First-principles data

PET-OMat-S (machine-learned potential) predicts that Re₂W₅ in C2/m has a bulk modulus B0 of 304 GPa.

PET-OMAD-S (machine-learned potential) predicts that Hf6C5 in C2/m has a bulk modulus B0 of 198 GPa.

GFN1-xTB (tight binding) predicts that GaAl₆BP₈ in F4̄3m has a bulk modulus B0 of 77 GPa.

PBE+D3(BJ) gives cubic GaSb a bulk modulus B0 of 50 GPa. As measured, it has a bulk modulus of 55 GPa (cubic).

MACE-MPA-0 (machine-learned potential) gives ZnCuO₂ in P3m1 a bulk modulus B0 of 126 GPa.

PET-OMat-S (machine-learned potential) gives ZrMoCN in P3m1 a bulk modulus B0 of 261 GPa.

DFT (PBE) gives BiSn₂Sr₄SbP₄ in I4mm a bulk modulus B0 of 42 GPa.

r2SCAN+D3(BJ)-ATM predicts that ordered InTe₀.₅S₀.₅ in P3m1 has a bulk modulus B0 of 25 GPa.

PET-OMat-S (machine-learned potential) predicts that Mo₃WTa in Cm has a bulk modulus B0 of 249 GPa.

SevenNet-l3i5 (machine-learned potential) predicts that KNaZn2F6 in Fm-3m has a bulk modulus B0 of 73 GPa.

SevenNet-0 (machine-learned potential) predicts that Sc3PO7 in R3m has a bulk modulus B0 of 109 GPa.

EAM (force field) gives W₃Ag₃Ta₂ in R3̄m a bulk modulus B0 of 248 GPa.

SevenNet-l3i5 (machine-learned potential) gives ordered In₀.₆₂₅Ga₀.₁₂₅Al₀.₂₅P in Fmm2 a bulk modulus B0 of 64 GPa.

PET-OMAD-S (machine-learned potential) gives ordered InP₀.₂₅As₀.₇₅ in Pmm2 a bulk modulus B0 of 56 GPa.

DFT (PBEsol) gives In₄Al₂SbAs₄P in P1 a bulk modulus B0 of 60 GPa.

DFT (PBEsol) predicts that ThGeTe in I4/mmm has a bulk modulus B0 of 85 GPa.

DFT (PBE) gives Cd2TeSe in P-4m2 a bulk modulus B0 of 42 GPa.

DFT (PBEsol) gives InSc₂N₃ in Immm a bulk modulus B0 of 200 GPa.

GFN1-xTB (tight binding) predicts that ordered GaP₀.₅As₀.₅ in Pmn2₁ has a bulk modulus B0 of 63 GPa.

PET-OMat-S (machine-learned potential) predicts that AlAuTe₂ in P3m1 has a bulk modulus B0 of 42 GPa.

PBE+D3(BJ) predicts that BiSbSeTe₂ in R3m has a bulk modulus B0 of 39 GPa.

SevenNet-0 (machine-learned potential) gives ZnCdV2O7 in C2 a bulk modulus B0 of 91 GPa.

MACE-MPA-0 (machine-learned potential) predicts that Ta2W2C3N in Fmm2 has a bulk modulus B0 of 360 GPa.

CHGNet 0.3.0+D3(BJ) (machine-learned potential) gives HfWO5 in Cc a bulk modulus B0 of 91 GPa.

DFT (PBEsol) gives ordered In₀.₈Al₀.₂Sb in R3m a bulk modulus B0 of 44 GPa.

DFT-LDA gives AlB3P4 in P-43m a bulk modulus B0 of 142 GPa.

PET-OMat-S+D3(BJ) (machine-learned potential) gives MoSnS₄ in P6̄m2 a bulk modulus B0 of 52 GPa.

r2SCAN meta-GGA gives GaBP₂ in R3m a bulk modulus B0 of 113 GPa.

PET-OMAD-S (machine-learned potential) predicts that ordered SrTe₀.₂₅Se₀.₇₅ in Pm3̄m has a bulk modulus B0 of 46 GPa.

MACE-MPA-0 (machine-learned potential) predicts that ordered Mg₀.₈Zn₀.₂O in Immm has a bulk modulus B0 of 153 GPa.

DFT (PBE) gives Ga₅In₂P₅As₂ in R3m a bulk modulus B0 of 66 GPa.

PET-OMat-S (machine-learned potential) predicts that HfTi2Nb2C2N3 in Imm2 has a bulk modulus B0 of 266 GPa.